Relaxed structures from a DFT study of Ti on In's site at the P core of the 90° Shockley partial in InP (F-43m)

They can include metastable forms and reference structures, such as a clean host or a free molecule. Learned potentials proposed many of the starting structures, and made any amorphous part.

The defect in the dipole's cell (In287P288Ti, charge -1, net moment 2 μB), relaxed in r2SCAN:
576
Lattice="20.4103 -20.5032 0.021 22.9027 20.5032 -0.0398 0 0 16.707" pbc="T T T"
P 16.275 -14.1 0.014
In 18.693 -13.245 0.012
P 11.417 -10.669 0.024
P 18.673 -10.681 0.006
P 21.137 -7.265 0.002
P 28.301 -7.269 -0.001
In 8.951 -6.365 0.017
In 23.546 -6.401 -0.001
In 30.701 -6.434 0.021
P 30.777 -3.872 0.003
P 37.684 -3.91 0.015
P 8.852 -3.81 0.016
In 3.961 -2.977 0.009
In 18.931 -2.987 -0.004
In 1.097 0.425 0.011
In 8.183 0.406 0.036
P 36.871 2.928 0.002
P 22.073 2.99 -0.013
In 39.283 3.837 -0.014
In 17.377 3.902 -0.007
In 24.491 3.865 -0.015
P 17.442 6.445 0.003
P 24.601 6.42 -0.007
P 31.885 6.359 0.038
In 34.311 7.247 0
In 19.832 7.285 -0.006
In 27.023 7.266 -0.001
P 12.648 9.792 -0.016
P 19.841 9.835 0.003
P 27.054 9.827 -0.006
In 15.042 10.633 0.03
In 22.237 10.696 -0.01
In 29.474 10.685 0.009
P 29.44 13.248 -0.013
P 22.182 13.251 -0.013
In 17.387 14.047 0.003
In 24.585 14.106 -0.02
P 24.454 16.661 -0.035
In 19.635 17.502 -0.023
P 3.527 -0.44 0.069
In 31.876 3.777 0.114
P 15.005 13.179 0.086
In 14.545 0.594 0.195
In 33.179 -3.081 0.271
P 33.906 -0.627 0.859
In 12.055 0.596 1.462
P 35.964 -0.566 1.798
P 12.754 -3.718 1.928
In 12.673 -6.297 2.031
P 30.044 -0.496 2.004
In 25.394 0.445 1.989
P 11.425 3.039 2.012
In 6.752 3.895 2.032
In 13.786 3.942 2.046
In 9.064 7.282 2.028
P 17.608 -17.521 2.107
In 20.013 -16.66 2.103
P 19.906 -14.102 2.096
P 27.081 -14.06 2.067
In 15.025 -13.274 2.106
In 22.311 -13.247 2.093
P 15.036 -10.69 2.096
P 22.283 -10.688 2.089
P 29.45 -10.679 2.075
In 31.86 -9.894 2.086
In 10.217 -9.762 2.117
In 17.462 -9.829 2.097
In 24.682 -9.824 2.088
P 31.85 -7.357 2.09
P 17.518 -7.26 2.1
P 24.72 -7.268 2.085
P 10.232 -7.175 2.104
In 19.944 -6.407 2.092
In 27.121 -6.423 2.083
P 27.229 -3.865 2.073
P 5.222 -3.815 2.109
P 20.101 -3.845 2.096
In 36.524 -3.069 2.121
In 22.526 -2.968 2.078
In 29.626 -3.036 2.089
In 7.644 -2.913 2.143
In 15.281 -2.928 2.058
P 15.908 -0.441 2.116
P 22.951 -0.428 2.056
In 4.779 0.429 2.134
In 18.28 0.425 2.105
In 40.817 0.422 2.096
P 4.389 2.977 2.073
P 18.508 2.982 2.081
P 25.712 2.992 2.06
In 35.57 3.699 2.125
In 28.17 3.822 2.07
In 20.9 3.855 2.081
P 35.507 6.31 2.072
P 21.006 6.412 2.084
P 28.246 6.391 2.08
P 13.84 6.476 2.08
In 30.682 7.237 2.133
In 16.245 7.266 2.092
In 23.406 7.281 2.083
P 16.245 9.811 2.114
P 23.437 9.839 2.082
P 30.707 9.821 2.096
In 18.634 10.67 2.092
In 25.848 10.699 2.082
P 18.582 13.219 2.095
P 25.811 13.26 2.073
In 20.968 14.092 2.078
In 28.227 14.129 2.078
P 20.835 16.641 2.064
In 23.219 17.512 2.052
P 22.831 20.055 2.05
In 34.23 -6.52 2.22
P 33.038 2.883 2.247
P 7.235 -0.375 2.254
P 34.18 -3.985 2.393
In 32.363 0.409 2.625
P 12.319 -0.418 3.854
Ti 37.035 0.36 3.909
In 28.835 0.43 4.039
In 11.644 -2.883 4.088
P 26.448 -0.44 4.129
P 39.485 -0.441 4.079
P 14.923 2.973 4.119
P 7.874 3.106 4.143
In 39.228 3.797 4.143
In 10.265 3.94 4.111
P 10.256 6.482 4.118
P 24.436 16.648 4.145
In 19.652 17.567 4.142
P 21.222 -17.524 4.184
In 23.619 -16.665 4.185
P 16.266 -14.127 4.183
P 23.504 -14.109 4.18
In 18.681 -13.263 4.181
In 25.898 -13.253 4.172
P 11.42 -10.678 4.196
P 18.673 -10.697 4.179
P 25.854 -10.7 4.174
In 28.251 -9.871 4.168
In 13.834 -9.769 4.174
In 21.085 -9.838 4.177
P 21.14 -7.276 4.175
P 28.251 -7.329 4.172
P 13.861 -7.183 4.152
In 30.664 -6.588 4.183
In 16.312 -6.366 4.183
In 23.544 -6.405 4.171
In 9.03 -6.235 4.195
P 30.65 -4.066 4.159
P 37.713 -3.889 4.208
P 16.433 -3.802 4.189
P 23.689 -3.848 4.165
P 9.066 -3.629 4.2
In 3.934 -2.989 4.187
In 18.9 -2.966 4.177
In 26.095 -2.986 4.159
P 3.535 -0.447 4.177
P 19.364 -0.434 4.233
In 1.125 0.425 4.155
In 14.716 0.4 4.192
In 21.794 0.437 4.174
P 29.36 2.949 4.182
P 36.824 2.864 4.176
P 22.089 2.988 4.163
In 17.311 3.832 4.161
In 24.508 3.857 4.152
P 31.882 6.348 4.242
P 17.408 6.39 4.178
P 24.618 6.419 4.163
In 34.315 7.235 4.164
In 12.653 7.291 4.167
In 19.803 7.252 4.171
In 27.038 7.281 4.165
P 12.642 9.83 4.172
P 19.827 9.807 4.175
P 27.081 9.85 4.165
In 15.05 10.623 4.209
In 22.222 10.679 4.17
In 29.504 10.733 4.175
P 22.173 13.234 4.164
P 29.509 13.315 4.16
In 17.393 14.069 4.186
In 24.573 14.095 4.159
In 31.864 3.763 4.334
P 15.029 13.16 4.26
In 8.357 0.588 4.383
In 32.939 -3.113 4.47
P 32.268 -0.628 5.11
In 10.843 0.589 5.651
P 30.19 -0.629 5.941
P 36.196 -0.445 6.071
In 40.798 0.41 6.118
In 29.595 -3.122 6.233
In 25.361 0.46 6.244
P 11.431 3.038 6.175
In 20.891 3.841 6.247
In 13.821 3.858 6.221
In 28.134 3.855 6.242
P 13.835 6.414 6.237
In 9.066 7.278 6.22
P 25.802 13.242 6.245
In 28.216 14.106 6.242
P 20.835 16.647 6.23
In 23.218 17.523 6.232
P 22.845 20.07 6.201
P 17.592 -17.531 6.262
In 20.002 -16.671 6.268
P 19.898 -14.11 6.271
P 27.081 -14.065 6.274
In 22.304 -13.256 6.269
In 15.069 -13.228 6.266
P 15.052 -10.658 6.258
P 22.276 -10.695 6.268
P 29.452 -10.678 6.259
In 31.856 -9.87 6.286
In 10.219 -9.766 6.283
In 17.478 -9.818 6.264
In 24.674 -9.831 6.259
P 17.53 -7.257 6.257
P 24.709 -7.276 6.262
P 31.852 -7.33 6.295
P 10.232 -7.178 6.28
In 19.954 -6.406 6.261
In 27.112 -6.448 6.262
In 12.672 -6.299 6.265
P 27.199 -3.894 6.258
P 5.201 -3.844 6.265
P 20.107 -3.849 6.254
P 12.742 -3.715 6.27
In 22.53 -2.977 6.256
In 36.513 -2.989 6.269
In 7.611 -2.92 6.266
In 15.249 -2.912 6.3
P 6.99 -0.432 6.317
P 22.955 -0.438 6.26
In 4.619 0.423 6.3
In 18.122 0.432 6.306
P 4.379 2.982 6.259
P 18.485 2.977 6.254
P 25.692 3.005 6.252
In 35.654 3.843 6.253
In 6.753 3.887 6.258
P 21 6.402 6.257
P 28.235 6.416 6.262
P 35.553 6.408 6.259
In 16.229 7.248 6.268
In 23.404 7.267 6.25
In 30.67 7.264 6.304
P 16.241 9.796 6.294
P 23.434 9.827 6.255
P 30.702 9.84 6.271
In 18.633 10.654 6.264
In 25.845 10.683 6.253
P 18.591 13.203 6.262
In 20.97 14.096 6.251
In 34.244 -6.509 6.361
P 15.661 -0.375 6.416
P 33.227 2.933 6.428
P 34.204 -3.966 6.473
In 33.906 0.454 6.787
P 10.573 -0.435 8.029
In 29.138 0.436 8.179
In 37.365 0.397 8.155
In 25.891 -13.203 8.346
P 25.873 -10.652 8.349
In 28.277 -9.819 8.344
P 13.895 -7.23 8.329
In 16.335 -6.397 8.35
P 37.689 -3.921 8.344
P 16.486 -3.842 8.345
P 23.698 -3.838 8.346
In 18.931 -2.986 8.349
In 26.106 -2.959 8.338
In 11.27 -2.903 8.261
P 19.365 -0.452 8.344
P 39.756 -0.454 8.284
P 26.647 -0.431 8.256
In 21.769 0.442 8.328
P 36.871 2.935 8.345
P 7.932 2.982 8.324
P 22.073 2.991 8.341
P 29.395 2.978 8.308
P 15.002 3.107 8.334
In 39.285 3.841 8.322
In 10.291 3.894 8.275
In 17.377 3.901 8.347
In 24.491 3.866 8.338
P 10.254 6.442 8.3
P 24.6 6.421 8.346
In 12.655 7.25 8.324
In 19.832 7.285 8.347
In 34.308 7.251 8.348
P 12.648 9.792 8.336
P 27.054 9.828 8.348
In 22.237 10.694 8.345
P 22.183 13.249 8.341
P 29.44 13.248 8.34
In 17.391 14.038 8.344
In 24.586 14.106 8.334
P 24.456 16.66 8.319
In 19.638 17.497 8.323
P 21.213 -17.522 8.358
In 23.608 -16.661 8.363
P 16.276 -14.097 8.362
P 23.508 -14.1 8.357
In 18.695 -13.244 8.361
P 11.416 -10.666 8.378
P 18.674 -10.68 8.358
In 13.843 -9.802 8.353
In 21.088 -9.826 8.356
P 21.138 -7.264 8.355
P 28.306 -7.264 8.352
In 8.951 -6.365 8.371
In 23.547 -6.4 8.352
In 30.707 -6.428 8.372
P 30.79 -3.862 8.357
P 8.851 -3.81 8.37
In 3.962 -2.978 8.363
P 3.53 -0.441 8.423
In 1.102 0.425 8.356
In 8.183 0.406 8.389
P 17.442 6.444 8.355
P 31.884 6.358 8.391
In 27.022 7.267 8.352
P 19.841 9.835 8.355
In 15.042 10.632 8.381
In 29.474 10.685 8.361
P 15.006 13.179 8.434
In 14.545 0.594 8.548
In 31.879 3.774 8.455
In 33.196 -3.075 8.629
P 33.944 -0.608 9.244
In 12.055 0.596 9.815
P 36.011 -0.626 10.094
P 12.754 -3.718 10.282
P 30.051 -0.496 10.35
In 25.392 0.446 10.339
P 17.62 -17.508 10.447
P 19.91 -14.096 10.447
P 27.081 -14.06 10.42
In 22.315 -13.244 10.445
P 15.036 -10.689 10.448
P 22.285 -10.685 10.441
P 29.448 -10.68 10.428
In 31.859 -9.898 10.439
In 17.463 -9.827 10.448
In 24.684 -9.822 10.441
P 31.846 -7.361 10.442
P 24.722 -7.266 10.438
In 19.944 -6.406 10.445
In 27.122 -6.421 10.435
In 12.674 -6.297 10.384
P 27.23 -3.863 10.425
P 20.101 -3.844 10.449
In 22.526 -2.968 10.43
In 29.628 -3.037 10.44
In 15.281 -2.928 10.412
P 22.95 -0.427 10.409
In 40.846 0.446 10.395
P 4.389 2.977 10.426
P 11.424 3.039 10.366
P 18.508 2.983 10.435
P 25.711 2.993 10.413
In 35.549 3.716 10.43
In 28.168 3.824 10.422
In 6.752 3.895 10.386
In 13.786 3.942 10.399
In 20.9 3.856 10.435
P 35.506 6.318 10.425
P 21.005 6.413 10.438
P 28.245 6.392 10.434
P 13.84 6.476 10.433
In 9.063 7.281 10.381
In 16.245 7.265 10.444
In 23.406 7.281 10.437
P 23.437 9.839 10.437
P 30.707 9.822 10.45
In 18.635 10.668 10.445
In 25.848 10.699 10.436
P 18.582 13.219 10.445
P 25.811 13.26 10.428
In 20.969 14.088 10.431
In 28.227 14.128 10.432
P 20.836 16.641 10.415
In 23.222 17.511 10.406
P 22.842 20.057 10.405
In 20.03 -16.652 10.45
In 15.029 -13.271 10.451
In 10.216 -9.761 10.471
P 17.518 -7.259 10.453
P 10.232 -7.174 10.458
P 5.222 -3.815 10.463
In 36.521 -3.137 10.453
In 7.645 -2.913 10.497
P 15.907 -0.441 10.47
In 4.78 0.43 10.487
In 18.28 0.426 10.459
In 30.68 7.239 10.483
P 16.245 9.81 10.465
In 34.228 -6.536 10.57
P 7.236 -0.375 10.608
P 33.034 2.885 10.6
P 34.17 -4 10.751
In 32.361 0.41 10.989
P 12.319 -0.418 12.207
In 37.083 0.421 12.349
In 11.645 -2.883 12.442
P 39.567 -0.436 12.417
In 28.835 0.428 12.385
P 21.225 -17.519 12.539
In 23.624 -16.662 12.539
P 16.273 -14.107 12.536
P 23.504 -14.107 12.534
In 18.693 -13.252 12.535
In 25.898 -13.253 12.526
P 18.675 -10.689 12.532
P 25.853 -10.7 12.527
In 28.25 -9.873 12.521
In 13.835 -9.77 12.528
In 21.089 -9.834 12.53
P 21.14 -7.274 12.528
P 28.249 -7.331 12.525
P 13.861 -7.184 12.506
In 30.662 -6.592 12.537
In 16.312 -6.366 12.537
In 23.545 -6.404 12.523
In 9.031 -6.235 12.549
P 30.643 -4.07 12.513
P 16.433 -3.802 12.543
P 23.688 -3.847 12.517
In 3.936 -2.989 12.541
In 18.901 -2.966 12.53
In 26.094 -2.986 12.51
P 3.537 -0.447 12.532
P 26.448 -0.439 12.479
In 1.13 0.432 12.511
In 14.716 0.4 12.546
In 21.795 0.437 12.528
P 29.359 2.948 12.534
P 14.923 2.973 12.472
P 22.089 2.988 12.517
P 36.846 2.968 12.506
P 7.873 3.106 12.496
In 17.311 3.832 12.515
In 39.285 3.833 12.489
In 10.264 3.939 12.465
In 24.507 3.856 12.506
P 17.408 6.391 12.532
P 24.618 6.419 12.517
P 10.255 6.481 12.472
In 34.312 7.235 12.52
In 12.653 7.289 12.52
In 19.802 7.254 12.525
In 27.038 7.281 12.519
P 12.641 9.828 12.525
P 19.825 9.81 12.531
P 27.081 9.85 12.519
In 22.222 10.679 12.525
In 29.504 10.733 12.529
P 22.172 13.235 12.52
P 29.51 13.315 12.514
In 17.393 14.05 12.542
In 24.574 14.095 12.513
P 24.436 16.649 12.5
In 19.636 17.528 12.492
P 11.421 -10.679 12.55
P 37.7 -3.9 12.561
P 9.066 -3.628 12.555
P 19.364 -0.434 12.587
P 31.88 6.352 12.595
In 15.05 10.616 12.562
P 15.027 13.153 12.613
In 8.357 0.588 12.737
In 31.857 3.771 12.684
In 32.932 -3.124 12.83
P 32.251 -0.636 13.46
In 10.843 0.589 14.005
P 30.176 -0.634 14.294
P 36.121 -0.496 14.497
In 40.809 0.431 14.517
P 11.431 3.038 14.529
P 17.596 -17.518 14.623
In 20.012 -16.666 14.626
P 19.898 -14.106 14.627
P 27.08 -14.067 14.628
In 22.306 -13.254 14.624
In 15.071 -13.229 14.628
P 15.052 -10.659 14.612
P 22.275 -10.694 14.621
P 29.449 -10.681 14.613
In 31.853 -9.877 14.64
In 10.219 -9.766 14.637
In 17.478 -9.818 14.619
In 24.674 -9.832 14.613
P 17.53 -7.257 14.611
P 24.706 -7.277 14.615
P 31.844 -7.339 14.65
P 10.232 -7.178 14.634
In 27.109 -6.451 14.616
In 19.954 -6.406 14.615
In 12.672 -6.3 14.619
P 27.191 -3.897 14.611
P 5.201 -3.844 14.619
P 20.107 -3.85 14.607
P 12.743 -3.715 14.624
In 29.586 -3.129 14.588
In 22.531 -2.977 14.609
In 36.505 -3.04 14.636
In 7.612 -2.92 14.62
P 22.956 -0.438 14.613
In 25.362 0.459 14.597
P 4.378 2.982 14.615
P 18.485 2.978 14.607
P 25.692 3.004 14.605
In 20.891 3.841 14.601
In 35.641 3.836 14.643
In 6.752 3.886 14.613
In 13.821 3.858 14.575
In 28.133 3.854 14.596
P 13.835 6.415 14.591
P 21 6.402 14.61
P 28.235 6.415 14.615
P 35.555 6.4 14.611
In 16.229 7.248 14.622
In 9.064 7.275 14.574
In 23.404 7.267 14.604
P 16.241 9.796 14.649
P 23.434 9.826 14.609
P 30.702 9.84 14.625
In 18.632 10.657 14.62
In 25.845 10.683 14.606
P 18.588 13.208 14.625
P 25.802 13.242 14.599
In 20.968 14.098 14.605
In 28.216 14.106 14.596
P 20.83 16.654 14.585
In 23.218 17.524 14.585
P 22.845 20.073 14.552
In 34.237 -6.528 14.716
In 15.249 -2.912 14.654
P 6.99 -0.432 14.671
In 4.619 0.424 14.656
In 18.122 0.432 14.66
In 30.668 7.266 14.661
P 34.189 -3.989 14.828
P 15.661 -0.376 14.77
P 33.217 2.938 14.78
In 33.827 0.454 15.168
P 10.573 -0.435 16.382
In 29.135 0.433 16.54
In 11.27 -2.903 16.614
P 26.645 -0.433 16.61
In 37.342 0.38 16.561
In 10.291 3.894 16.629
P 21.21 -17.522 16.719
In 23.606 -16.662 16.719
P 23.506 -14.101 16.713
In 25.889 -13.205 16.701
P 25.87 -10.655 16.703
In 13.843 -9.803 16.709
In 21.087 -9.827 16.71
In 28.275 -9.823 16.698
P 13.895 -7.231 16.683
In 16.335 -6.397 16.704
P 16.486 -3.843 16.699
P 23.696 -3.839 16.701
In 26.104 -2.961 16.694
P 19.366 -0.452 16.697
P 39.744 -0.45 16.65
In 21.77 0.441 16.681
P 7.932 2.982 16.678
P 29.395 2.976 16.661
P 15.002 3.107 16.687
P 10.254 6.442 16.654
In 12.655 7.25 16.678
